formula, space group, case, method, remark, result
orthorhombic zirconium oxide (ZrO2), "Pca21, #29", Pd on the Zr site, HSE06, -, "ZPL (e⁻ capture at q = -1) 2.85 eV; lattice relaxation energy for electron capture by the -1 charge state 1.18 eV; average phonon energy for electron capture in charge state -1 60 meV; lower-bound estimate of the Huang–Rhys parameter S for electron trapping in charge state -1 19.7; configuration-coordinate crossing-point barrier for electron capture by the -1 charge state 0.58 eV; E_em (radiative e⁻ capture, initial charge -1) 1.66 eV"
wurtzite AlN, -, Nb on the Al site, DD-RSH-CAM, -, "zero-phonon line for hole capture in charge state +1 3.27 eV; relaxation energy for hole capture in charge state +1 0.84 eV; average phonon energy for hole capture in charge state +1 89 meV; S (Huang–Rhys, lower bound) for h⁺ capture at q = +1 9.4; crossing-point barrier for nonradiative multiphonon hole capture by the center in charge state +1 1.77 eV; vertical emission energy for radiative hole capture by the +1 state 2.43 eV"
bixbyite Sc2O3, -, C at an interstitial site, r²SCAN with HSE06 band edges, a lower state may be missing; an unsure finite-size correction, ZPL (e⁻ capture at q = +4) 2.93 eV; lattice relaxation energy for electron capture by the +4 charge state 1.65 eV; average phonon energy for electron capture in charge state +4 55 meV; lower-bound estimate of the Huang–Rhys parameter S for electron trapping in charge state +4 29.9; configuration-coordinate crossing-point barrier for electron capture by the +4 charge state 0.25 eV; photoluminescence linewidth at 300 K for recombination of a conduction-band electron with the defect in charge state +4 0.80 eV
sapphire (Al2O3), -, Sr on the Al site, r²SCAN with HSE06 band edges + a polaron self-interaction correction, this method missed its lab check on levels, ZPL (e⁻ capture at q = 0) 5.95 eV; lattice relaxation energy for electron capture by the 0 charge state 1.53 eV; average phonon energy for electron capture in charge state 0 90 meV; lower-bound estimate of the Huang–Rhys parameter S for electron trapping in charge state 0 16.9; configuration-coordinate crossing-point barrier for electron capture by the 0 charge state 3.20 eV; photoluminescence linewidth at 300 K for recombination of a conduction-band electron with the defect in charge state 0 0.90 eV
alpha-Si3N4, -, "Nb on the Si site, Wyckoff 6c, CN = 4 (N), d_avg = 1.74 Å", r²SCAN with HSE06 band edges, this method missed its lab check on levels, "zero-phonon line for hole capture in charge state 0 3.09 eV; relaxation energy for hole capture in charge state 0 0.71 eV; average phonon energy for hole capture in charge state 0 108 meV; S (Huang–Rhys, lower bound) for h⁺ capture at q = 0 6.5; crossing-point barrier for nonradiative multiphonon hole capture by the center in charge state 0 2.00 eV; luminescence band width at 300 K for capture of a hole by the defect with charge 0 0.66 eV"
4H-SiC, "P63mc, #186", "Re on the Si site, site 2b, first coordination shell 4 × C, average site–C distance 1.89 Å", DD-RSH-CAM, -, "zero-phonon line for hole capture in charge state 0 2.08 eV; relaxation energy for hole capture in charge state 0 0.26 eV; average phonon energy for hole capture in charge state 0 85 meV; S (Huang–Rhys, lower bound) for h⁺ capture at q = 0 3.0; crossing-point barrier for nonradiative multiphonon hole capture by the center in charge state 0 3.21 eV; vertical emission energy for radiative hole capture by the 0 state 1.82 eV"
monoclinic gallium aluminum nitride (GaAl7N8), "Cm, #8", "Mg on the Al site, atomically ordered alloy, substitution at the 2a Wyckoff site, 4 neighbouring N atoms, average site–N distance 1.90 Å", HSE06, not checked against measurements, "ZPL (e⁻ capture at q = 0) 4.62 eV; lattice relaxation energy for electron capture by the 0 charge state 0.67 eV; average phonon energy for electron capture in charge state 0 75 meV; lower-bound estimate of the Huang–Rhys parameter S for electron trapping in charge state 0 8.9; configuration-coordinate crossing-point barrier for electron capture by the 0 charge state 5.78 eV; E_em (radiative e⁻ capture, initial charge 0) 3.94 eV"
cristobalite-like GeSe2, "I-42d, #122", Fe on the Ge site, HSE06, this method missed its lab check on levels, "zero-phonon line for hole capture in charge state -2 1.75 eV; relaxation energy for hole capture in charge state -2 0.19 eV; average phonon energy for hole capture in charge state -2 31 meV; S (Huang–Rhys, lower bound) for h⁺ capture at q = -2 6.3; crossing-point barrier for nonradiative multiphonon hole capture by the center in charge state -2 3.09 eV; vertical emission energy for radiative hole capture by the -2 state 1.55 eV"
zinc-blende GaAs, F-43m, interstitial Al, r²SCAN with HSE06 band edges, a lower state may be missing; an unsure finite-size correction, ZPL (e⁻ capture at q = +3) 0.95 eV; lattice relaxation energy for electron capture by the +3 charge state 0.06 eV; photoluminescence linewidth at 300 K for recombination of a conduction-band electron with the defect in charge state +3 0.13 eV
monoclinic HfO2, "P21/c, #14", C on the Hf site, r²SCAN with HSE06 band edges, -, "zero-phonon line for hole capture in charge state -2 4.06 eV; relaxation energy for hole capture in charge state -2 2.78 eV; average phonon energy for hole capture in charge state -2 45 meV; S (Huang–Rhys, lower bound) for h⁺ capture at q = -2 61.8; crossing-point barrier for nonradiative multiphonon hole capture by the center in charge state -2 0.15 eV; luminescence band width at 300 K for capture of a hole by the defect with charge -2 0.99 eV"
beta-Ga2O3, "C2/m, #12", "Fe on the Ga site, Wyckoff position 4i, 6-fold coordinated by O, average bond length 2.00 Å", DD-RSH-CAM, the carriers may be the host's own; a charge may not be stable; this method missed its lab check on levels, "ZPL (e⁻ capture at q = +3) 4.46 eV; lattice relaxation energy for electron capture by the +3 charge state 1.25 eV; average phonon energy for electron capture in charge state +3 51 meV; lower-bound estimate of the Huang–Rhys parameter S for electron trapping in charge state +3 24.6; configuration-coordinate crossing-point barrier for electron capture by the +3 charge state 2.05 eV; E_em (radiative e⁻ capture, initial charge +3) 3.21 eV"
monoclinic Al7BN8, "Cm, #8", "Ta on the Al site, chemically ordered alloy, 4b site, 4 N neighbors, mean bond length 1.90 Å", r²SCAN with HSE06 band edges, -, "zero-phonon line for hole capture in charge state +1 3.27 eV; relaxation energy for hole capture in charge state +1 1.30 eV; average phonon energy for hole capture in charge state +1 71 meV; S (Huang–Rhys, lower bound) for h⁺ capture at q = +1 18.3; crossing-point barrier for nonradiative multiphonon hole capture by the center in charge state +1 0.75 eV; luminescence band width at 300 K for capture of a hole by the defect with charge +1 0.76 eV"
hafnon (HfSiO4), -, Y on the Si site, DD-RSH-CAM, this method missed its lab check on levels, "ZPL (e⁻ capture at q = 0) 6.20 eV; lattice relaxation energy for electron capture by the 0 charge state 1.80 eV; average phonon energy for electron capture in charge state 0 87 meV; configuration-coordinate crossing-point barrier for electron capture by the 0 charge state 2.67 eV; E_em (radiative e⁻ capture, initial charge 0) 4.39 eV; photoluminescence linewidth at 300 K for recombination of a conduction-band electron with the defect in charge state 0 0.97 eV"
hexagonal GaN, -, Hg on the Ga site, HSE06, a charge may not be stable; not checked against measurements, "ZPL (e⁻ capture at q = 0) 2.52 eV; lattice relaxation energy for electron capture by the 0 charge state 0.38 eV; average phonon energy for electron capture in charge state 0 60 meV; lower-bound estimate of the Huang–Rhys parameter S for electron trapping in charge state 0 6.3; configuration-coordinate crossing-point barrier for electron capture by the 0 charge state 3.03 eV; E_em (radiative e⁻ capture, initial charge 0) 2.14 eV"
hexagonal BN, -, La on the B site, DD-RSH-CAM, the carriers may be the host's own, "ZPL (e⁻ capture at q = +1) 5.25 eV; lattice relaxation energy for electron capture by the +1 charge state 0.90 eV; average phonon energy for electron capture in charge state +1 118 meV; lower-bound estimate of the Huang–Rhys parameter S for electron trapping in charge state +1 7.6; configuration-coordinate crossing-point barrier for electron capture by the +1 charge state 5.29 eV; E_em (radiative e⁻ capture, initial charge +1) 4.36 eV"
zinc-blende AlAs, "F-43m, #216", Ca on the Al site, DD-RSH-CAM, a charge may not be stable; this method missed its lab check on levels, "ZPL (e⁻ capture at q = 0) 1.66 eV; lattice relaxation energy for electron capture by the 0 charge state 0.38 eV; average phonon energy for electron capture in charge state 0 27 meV; configuration-coordinate crossing-point barrier for electron capture by the 0 charge state 1.09 eV; E_em (radiative e⁻ capture, initial charge 0) 1.28 eV; photoluminescence linewidth at 300 K for recombination of a conduction-band electron with the defect in charge state 0 0.34 eV"